We ran r²SCAN with HSE06's shift on Si–Al–B–O–N glass (25.3 at.% Si, 9.7 at.% Al, 2.2 at.% B, 51.5 at.% O and 11.3 at.% N) (remark: a learned potential made the glass) and found that its theoretical Tauc gap is 5.86 eV and its refractive index at 633 nm is 1.622.
When La–Ti–Al–O glass (21.6 at.% La, 10.6 at.% Ti, 5.7 at.% Al and 62.1 at.% O) is calculated with r²SCAN with HSE06's shift (remark: a learned potential made the glass), the theoretical Tauc gap is 4.79 eV and the refractive index at 633 nm is 2.062.
We ran r²SCAN with HSE06's shift on InGeTe glass (atomic ratio In:Ge:Te = 15:49:36) (remark: a learned potential made the glass; this method failed a lab check: Tauc gap, between like materials) and found that its theoretical Tauc gap is 0.351 eV.
When GeAsTeSe glass (atomic ratio Ge:As:Te:Se = 50:18:16:16) is calculated with r²SCAN with HSE06's shift (remark: a learned potential made the glass; this method failed a lab check: Tauc gap, between like materials), the theoretical Tauc gap is 0.426 eV.
When amorphous Mg47Al34Hf19 oxide is calculated with r²SCAN with HSE06's shift (remark: a learned potential made the glass), the theoretical Tauc gap is 5.46 eV and the refractive index at 633 nm is 1.769.
When GeSiAsSe glass (atomic ratio Ge:Si:As:Se = 19:11:29:41) is calculated with r²SCAN with HSE06's shift (remark: a learned potential made the glass; this method failed a lab check: Tauc gap, between like materials), the theoretical Tauc gap is 1.23 eV.
When Hf–Al–Ti–O glass (19.3 at.% Hf, 10.9 at.% Al, 4.9 at.% Ti and 64.9 at.% O) is calculated with r²SCAN with HSE06's shift (remark: a learned potential made the glass), the theoretical Tauc gap is 4.22 eV and the refractive index at 633 nm is 2.032.
We ran r²SCAN with HSE06's shift on Ti–Hf–Ta–O glass (18.5 at.% Ti, 8.4 at.% Hf, 5.5 at.% Ta and 67.6 at.% O) (remark: a learned potential made the glass) and found that its theoretical Tauc gap is 4.09 eV and its refractive index at 633 nm is 2.291.